Computed values

Be₄ZrN₄ (space group No. 125) by DFT (r2SCAN) → bulk elastic modulus 188 GPa
KLi₅Nb₆O₁₂ (space group No. 194) by DFT (r2SCAN) → bulk elastic modulus 164 GPa